Relaxed structures from a DFT study of O on P's site at the In core of the Lomer edge dislocation in InP (F-43m)

They can include metastable forms and reference structures, such as a clean host or a free molecule. Learned potentials proposed many of the starting structures, and made any amorphous part.

The defect in the dipole's cell (In280OP279, charge -1), relaxed in r2SCAN:
560
Lattice="20.6708 -20.9767 -2.0937 20.6722 20.9767 2.0832 0 0 16.707" pbc="T T T"
In 20.708 -18.759 -0.007
P 22.87 -17.26 -0.008
P 18.742 -17.195 -0.006
In 21.269 -12.769 -0.005
In 25.403 -12.809 -0.005
In 17.203 -12.642 -0.006
In 13.133 -12.457 -0.004
P 27.555 -11.356 -0.008
P 23.354 -11.264 -0.005
P 19.281 -11.202 -0.006
P 11.022 -11.103 -0.002
P 15.223 -11.09 -0.006
In 8.94 -6.95 0.008
In 13.063 -6.881 -0.026
In 17.196 -6.844 0.001
In 21.204 -6.742 -0.006
In 25.364 -6.734 -0.006
In 29.594 -6.659 -0.008
In 33.802 -6.657 -0.007
P 10.965 -5.499 -0.013
P 7.007 -5.364 -0.04
P 15.112 -5.447 0.009
P 19.12 -5.228 -0.006
P 23.234 -5.224 -0.007
P 27.419 -5.177 -0.006
P 35.978 -5.175 -0.01
P 31.697 -5.074 -0.008
In 12.401 -1.297 -0.042
In 1.572 -0.761 0.003
In 5.718 -0.831 0.021
In 16.298 -0.842 -0.003
In 20.463 -0.762 -0.006
In 24.681 -0.733 -0.006
In 28.95 -0.652 -0.009
In 34.439 -0.652 -0.009
In 38.705 -0.732 -0.011
P 9.056 -2.561 2.006
P 20.231 -20.2 2.083
In 23.13 -15.786 2.081
In 19.011 -15.732 2.083
P 25.298 -14.336 2.074
P 21.121 -14.244 2.083
P 17.115 -14.077 2.081
In 19.298 -9.758 2.085
In 23.373 -9.762 2.085
In 27.553 -9.805 2.082
In 11.027 -9.7 2.085
In 15.2 -9.677 2.075
P 8.921 -8.338 2.095
P 13.101 -8.293 2.065
P 17.268 -8.259 2.09
P 25.455 -8.257 2.082
P 21.315 -8.224 2.083
P 29.62 -8.219 2.081
In 10.988 -4.131 2.107
In 7.06 -4.014 2.1
In 14.972 -4.007 2.081
In 18.892 -3.764 2.083
In 23.012 -3.736 2.082
In 27.266 -3.659 2.082
In 36.118 -3.658 2.079
In 31.694 -3.515 2.08
P 12.94 -2.586 2.084
P 5.251 -2.282 2.093
P 16.777 -2.275 2.083
P 20.87 -2.217 2.082
P 25.039 -2.205 2.083
P 38.343 -2.203 2.078
P 29.359 -2.11 2.08
P 34.026 -2.11 2.08
In 8.539 1.949 2.057
In 13.523 2.006 2.084
In 4.222 2.183 2.089
In 17.826 2.187 2.084
In 22.007 2.216 2.084
In 26.088 2.255 2.082
In 37.302 2.255 2.078
In 33.471 2.749 2.077
In 29.916 2.75 2.083
P 11.022 3.197 2.08
P 6.496 3.569 2.062
P 15.573 3.602 2.079
P 19.85 3.72 2.083
P 23.974 3.778 2.082
P 27.808 4.069 2.084
P 35.58 4.067 2.077
P 31.694 4.466 2.081
In 8.948 8.011 2.087
In 13.101 8.01 2.086
In 17.319 8.172 2.084
In 21.454 8.215 2.083
In 25.506 8.324 2.083
In 29.585 8.518 2.082
P 11.025 9.601 2.086
P 15.166 9.622 2.085
P 19.369 9.719 2.083
P 23.442 9.785 2.081
P 27.486 9.871 2.084
In 17.365 14.248 2.084
In 21.533 14.247 2.079
In 25.58 14.198 2.05
P 19.498 15.759 2.082
P 23.62 15.766 2.077
In 9.646 -1.219 4.143
P 25.472 12.762 4.143
In 20.703 -18.756 4.171
P 22.865 -17.258 4.17
P 18.737 -17.191 4.173
In 21.27 -12.771 4.172
In 25.411 -12.827 4.169
In 17.2 -12.64 4.167
In 13.133 -12.454 4.173
P 27.555 -11.361 4.168
P 23.362 -11.274 4.17
P 19.282 -11.204 4.173
P 11.024 -11.098 4.174
P 15.222 -11.085 4.165
In 8.942 -6.927 4.179
In 13.089 -6.912 4.171
In 17.185 -6.826 4.171
In 21.204 -6.741 4.17
In 25.364 -6.734 4.169
In 29.591 -6.66 4.168
In 33.795 -6.659 4.169
P 11.008 -5.54 4.182
P 6.934 -5.433 4.179
P 15.102 -5.426 4.17
P 19.123 -5.227 4.171
P 23.235 -5.224 4.169
P 27.418 -5.177 4.17
P 35.966 -5.176 4.167
P 31.692 -5.074 4.168
In 12.385 -1.218 4.175
In 1.563 -0.76 4.179
In 5.714 -0.846 4.18
In 16.319 -0.84 4.175
In 20.474 -0.762 4.171
In 24.686 -0.732 4.172
In 28.952 -0.651 4.169
In 34.434 -0.651 4.169
In 38.698 -0.731 4.166
P 7.927 0.612 4.17
P 14.103 0.616 4.172
P 3.754 0.741 4.176
P 18.286 0.743 4.172
P 22.479 0.772 4.172
P 26.687 0.841 4.17
P 36.699 0.843 4.167
P 30.575 1.373 4.172
P 32.809 1.372 4.167
In 11.021 4.799 4.173
In 6.675 5.076 4.161
In 15.386 5.1 4.169
In 19.591 5.196 4.172
In 23.703 5.24 4.171
In 27.695 5.5 4.172
In 35.692 5.499 4.165
In 31.695 5.817 4.169
P 8.925 6.433 4.171
P 13.122 6.435 4.171
P 17.433 6.659 4.171
P 21.601 6.739 4.17
P 25.597 6.895 4.172
P 29.59 7.131 4.171
P 33.799 7.132 4.168
In 11.025 11.167 4.175
In 15.169 11.175 4.174
In 19.354 11.224 4.17
In 23.441 11.248 4.159
In 27.491 11.275 4.17
P 17.268 12.723 4.171
P 13.101 12.759 4.174
P 21.412 12.765 4.167
In 19.697 17.242 4.174
In 23.811 17.217 4.177
P 21.835 18.763 4.174
P 23.442 9.793 6.249
P 20.232 -20.201 6.259
In 23.13 -15.786 6.259
In 19.008 -15.728 6.261
P 25.298 -14.336 6.265
P 21.121 -14.244 6.26
P 17.112 -14.07 6.26
In 19.294 -9.751 6.258
In 23.372 -9.763 6.256
In 27.552 -9.805 6.255
In 11.023 -9.696 6.262
In 15.213 -9.691 6.26
P 8.918 -8.334 6.263
P 13.115 -8.316 6.261
P 25.454 -8.257 6.257
P 17.265 -8.248 6.259
P 21.315 -8.223 6.257
P 29.618 -8.219 6.256
In 11.01 -4.121 6.263
In 7.063 -4.007 6.264
In 14.978 -4.009 6.26
In 18.899 -3.763 6.26
In 23.016 -3.737 6.258
In 27.268 -3.66 6.258
In 36.115 -3.659 6.256
In 31.693 -3.515 6.257
P 9.069 -2.562 6.263
P 12.962 -2.576 6.262
P 5.249 -2.282 6.264
P 16.787 -2.277 6.26
P 20.877 -2.217 6.259
P 25.042 -2.205 6.26
P 38.34 -2.203 6.255
P 29.359 -2.11 6.257
P 34.023 -2.11 6.257
In 8.518 2.004 6.263
In 13.537 2.011 6.262
In 4.215 2.184 6.265
In 17.833 2.189 6.261
In 22.01 2.217 6.261
In 26.089 2.256 6.26
In 37.299 2.256 6.255
In 29.915 2.752 6.26
In 33.471 2.75 6.255
P 11.024 3.2 6.263
P 6.47 3.599 6.264
P 15.582 3.61 6.261
P 19.855 3.724 6.262
P 23.976 3.78 6.26
P 27.808 4.07 6.261
P 35.578 4.069 6.255
P 31.694 4.468 6.258
In 8.947 8.002 6.263
In 13.1 8.005 6.262
In 17.318 8.169 6.261
In 21.456 8.22 6.255
In 25.503 8.328 6.259
In 29.584 8.525 6.256
P 11.023 9.596 6.262
P 15.163 9.62 6.262
P 19.366 9.719 6.258
P 27.482 9.876 6.258
In 25.523 14.149 6.257
In 17.349 14.243 6.261
In 21.507 14.237 6.261
P 23.586 15.749 6.26
P 19.476 15.754 6.261
In 20.708 -18.758 8.348
P 22.87 -17.26 8.348
P 18.741 -17.194 8.349
In 21.268 -12.768 8.346
In 25.402 -12.809 8.344
In 13.132 -12.454 8.35
P 27.554 -11.356 8.345
P 23.353 -11.263 8.346
P 19.28 -11.202 8.344
In 8.941 -6.928 8.347
In 17.185 -6.826 8.348
In 21.205 -6.742 8.346
In 25.364 -6.734 8.345
In 29.591 -6.66 8.345
In 33.795 -6.659 8.345
P 11.008 -5.54 8.343
P 6.934 -5.433 8.348
P 19.124 -5.228 8.348
P 23.236 -5.224 8.347
P 27.418 -5.177 8.347
P 35.966 -5.176 8.344
P 31.692 -5.074 8.345
In 12.385 -1.217 8.348
In 5.715 -0.846 8.349
In 16.319 -0.841 8.347
In 20.474 -0.762 8.347
In 24.686 -0.733 8.348
In 28.952 -0.652 8.346
In 34.434 -0.652 8.345
In 38.698 -0.731 8.343
P 18.286 0.742 8.348
P 22.479 0.772 8.349
P 26.687 0.841 8.347
P 36.699 0.843 8.344
P 30.575 1.373 8.348
P 32.809 1.372 8.343
In 23.703 5.243 8.348
In 27.696 5.505 8.348
In 35.692 5.501 8.343
In 31.693 5.82 8.346
P 21.604 6.748 8.349
P 25.596 6.898 8.349
P 29.589 7.137 8.346
P 33.799 7.133 8.345
In 11.022 11.166 8.349
In 19.344 11.22 8.349
In 23.418 11.226 8.349
In 27.49 11.276 8.347
P 17.26 12.721 8.35
P 25.446 12.729 8.348
P 21.4 12.757 8.349
In 19.694 17.241 8.35
In 23.808 17.213 8.348
P 21.833 18.761 8.349
In 17.199 -12.638 8.351
P 11.023 -11.098 8.351
P 15.22 -11.083 8.357
In 13.089 -6.912 8.351
P 15.103 -5.426 8.351
In 9.646 -1.219 8.383
In 1.564 -0.76 8.352
P 7.928 0.612 8.357
P 14.104 0.616 8.351
P 3.754 0.741 8.354
In 11.022 4.799 8.352
In 6.675 5.076 8.367
In 15.387 5.101 8.353
In 19.595 5.202 8.35
P 8.925 6.434 8.355
P 13.122 6.436 8.352
P 17.434 6.661 8.352
In 15.163 11.173 8.35
P 13.096 12.759 8.351
P 20.24 -20.204 10.438
In 23.128 -15.782 10.434
In 19.01 -15.731 10.437
P 25.286 -14.319 10.433
P 21.119 -14.241 10.436
P 17.114 -14.076 10.436
In 19.297 -9.758 10.433
In 23.371 -9.758 10.435
In 27.553 -9.802 10.433
In 11.026 -9.7 10.44
In 15.199 -9.676 10.447
P 8.921 -8.337 10.431
P 17.268 -8.258 10.43
P 25.454 -8.256 10.435
P 21.313 -8.221 10.436
P 29.62 -8.217 10.434
In 10.989 -4.13 10.418
In 7.061 -4.015 10.427
In 14.972 -4.007 10.44
In 18.893 -3.764 10.436
In 23.013 -3.737 10.435
In 27.267 -3.66 10.435
In 36.118 -3.658 10.432
In 31.694 -3.515 10.434
P 12.941 -2.586 10.439
P 5.252 -2.282 10.436
P 16.778 -2.275 10.438
P 20.871 -2.217 10.436
P 25.039 -2.205 10.437
P 38.344 -2.203 10.431
P 29.359 -2.111 10.434
P 34.026 -2.11 10.434
In 13.523 2.007 10.438
In 4.222 2.183 10.441
In 17.828 2.188 10.435
In 22.008 2.217 10.437
In 26.088 2.256 10.435
In 37.302 2.256 10.432
In 33.471 2.749 10.431
In 29.915 2.752 10.436
P 11.022 3.197 10.445
P 15.574 3.603 10.443
P 19.851 3.722 10.438
P 23.974 3.78 10.436
P 27.808 4.07 10.435
P 35.579 4.068 10.431
P 31.694 4.467 10.433
In 8.948 8.011 10.438
In 13.101 8.01 10.438
In 17.319 8.173 10.441
In 21.456 8.22 10.442
In 25.503 8.328 10.438
In 29.584 8.526 10.436
P 11.024 9.601 10.439
P 15.164 9.622 10.44
P 19.368 9.72 10.44
P 23.442 9.794 10.449
P 27.482 9.877 10.436
In 25.523 14.149 10.439
In 17.349 14.243 10.438
In 21.507 14.238 10.437
P 23.586 15.749 10.436
P 19.476 15.754 10.438
P 13.1 -8.293 10.458
P 9.056 -2.561 10.52
In 8.54 1.95 10.47
P 6.496 3.569 10.466
In 20.706 -18.757 12.524
P 22.865 -17.256 12.523
P 18.74 -17.193 12.525
In 21.269 -12.768 12.524
In 25.403 -12.808 12.523
In 17.203 -12.642 12.524
In 13.132 -12.457 12.527
P 27.555 -11.354 12.522
P 23.354 -11.263 12.524
P 19.281 -11.202 12.523
P 11.022 -11.103 12.526
P 15.223 -11.09 12.527
In 8.941 -6.95 12.519
In 13.062 -6.88 12.549
In 17.195 -6.844 12.519
In 21.203 -6.741 12.524
In 25.364 -6.733 12.523
In 29.594 -6.658 12.522
In 33.802 -6.657 12.523
P 10.965 -5.498 12.537
P 15.112 -5.447 12.513
P 19.12 -5.228 12.525
P 23.234 -5.224 12.524
P 27.419 -5.176 12.524
P 35.978 -5.175 12.522
P 31.697 -5.074 12.522
In 1.573 -0.761 12.528
In 5.719 -0.831 12.507
In 16.297 -0.841 12.523
In 20.463 -0.762 12.524
In 24.681 -0.733 12.525
In 28.95 -0.652 12.523
In 34.438 -0.652 12.522
In 38.705 -0.731 12.519
P 14.053 0.598 12.533
P 3.757 0.743 12.532
P 18.268 0.739 12.525
P 22.471 0.771 12.525
P 26.683 0.841 12.523
P 36.704 0.841 12.521
P 30.575 1.372 12.524
P 32.81 1.371 12.519
In 11.021 4.809 12.526
In 6.664 5.106 12.526
In 15.384 5.104 12.527
In 19.59 5.197 12.527
In 23.702 5.24 12.525
In 27.695 5.5 12.525
In 35.692 5.5 12.519
In 31.694 5.817 12.521
P 8.924 6.443 12.528
P 13.122 6.441 12.528
P 17.432 6.661 12.529
P 21.6 6.739 12.527
P 25.597 6.895 12.525
P 29.589 7.131 12.521
P 33.798 7.132 12.521
In 11.025 11.169 12.527
In 15.169 11.177 12.529
In 19.355 11.226 12.529
In 23.441 11.249 12.539
In 27.491 11.275 12.525
P 17.269 12.724 12.529
P 13.101 12.761 12.528
P 21.413 12.766 12.531
In 19.698 17.242 12.525
In 23.811 17.217 12.519
P 21.835 18.763 12.524
P 7.007 -5.364 12.568
In 12.401 -1.296 12.565
P 7.971 0.53 12.589
P 25.472 12.762 12.553
In 9.645 -1.359 12.726
P 20.24 -20.204 14.611
In 23.128 -15.783 14.612
In 19.01 -15.731 14.614
P 25.286 -14.319 14.612
P 21.119 -14.242 14.613
P 17.114 -14.076 14.612
In 19.297 -9.757 14.612
In 23.371 -9.759 14.613
In 27.553 -9.802 14.611
In 11.022 -9.707 14.616
In 15.209 -9.685 14.614
P 8.922 -8.337 14.617
P 13.105 -8.313 14.615
P 17.269 -8.255 14.613
P 25.455 -8.256 14.612
P 21.313 -8.221 14.613
P 29.62 -8.217 14.611
In 10.93 -4.085 14.616
In 15.01 -4.066 14.614
In 7.325 -3.886 14.617
In 18.885 -3.763 14.613
In 23.009 -3.736 14.612
In 27.266 -3.658 14.612
In 36.14 -3.657 14.609
In 31.7 -3.514 14.611
O 9.177 -2.734 14.617
P 12.964 -2.666 14.615
P 5.421 -2.265 14.618
P 16.761 -2.277 14.613
P 20.864 -2.217 14.613
P 25.036 -2.205 14.613
P 38.38 -2.208 14.608
P 29.36 -2.11 14.61
P 34.04 -2.113 14.611
In 8.5 2.028 14.617
In 13.512 2.016 14.615
In 4.215 2.188 14.618
In 17.822 2.188 14.613
In 22.005 2.216 14.614
In 26.086 2.255 14.612
In 37.301 2.256 14.609
In 29.915 2.75 14.613
In 33.47 2.749 14.608
P 11.01 3.212 14.616
P 6.461 3.614 14.617
P 15.568 3.603 14.615
P 19.847 3.719 14.615
P 23.973 3.778 14.613
P 27.807 4.068 14.613
P 35.578 4.067 14.608
P 31.693 4.466 14.61
In 8.948 8.013 14.617
In 13.101 8.012 14.616
In 17.319 8.173 14.616
In 21.454 8.216 14.614
In 25.506 8.324 14.614
In 29.585 8.518 14.61
P 11.025 9.603 14.616
P 15.165 9.623 14.617
P 19.369 9.72 14.615
P 23.442 9.785 14.616
P 27.485 9.871 14.611
In 17.365 14.248 14.617
In 21.534 14.248 14.619
In 25.579 14.198 14.645
P 19.498 15.759 14.618
P 23.62 15.766 14.619
In 9.645 -1.36 16.506
P 7.97 0.529 16.645
P 14.053 0.598 16.697
P 3.757 0.743 16.706
P 18.267 0.739 16.7
P 22.47 0.771 16.702
P 26.683 0.84 16.7
P 36.704 0.841 16.697
P 30.575 1.372 16.702
P 32.81 1.37 16.696
In 11.021 4.809 16.706
In 6.664 5.106 16.709
In 15.384 5.104 16.702
In 19.59 5.197 16.703
In 23.702 5.239 16.701
In 27.696 5.499 16.702
In 35.692 5.499 16.696
In 31.694 5.816 16.699
P 8.924 6.443 16.705
P 13.122 6.441 16.704
P 17.432 6.66 16.703
P 21.6 6.739 16.702
P 25.598 6.893 16.702
P 29.589 7.13 16.7
P 33.798 7.13 16.698
In 11.026 11.169 16.705
In 15.17 11.177 16.705
In 19.354 11.225 16.703
In 23.432 11.236 16.703
In 27.499 11.267 16.7
P 17.27 12.724 16.704
P 25.467 12.737 16.701
P 13.102 12.761 16.705
P 21.413 12.764 16.703
In 19.75 17.248 16.703
In 23.93 17.224 16.702
P 21.923 18.752 16.702
